Within HISS, a (100)-oriented InGaNSb surface in Pmn2₁ (5.7 Å thick) is found to have a calculated E_g of 1.51 eV.
A 2D sheet of NiTa₂Se₆ in C2/m (2L) was studied in HSE06+D3(BJ), where its calculated E_g equals 0.00 eV.
Ta2V2Cr7WMo4 in I-42m was studied in r²SCAN, where its calculated E_g equals 0.00 eV.
Within TM, Sn2Te5 in C2/m is found to have a calculated E_g of 0.62 eV.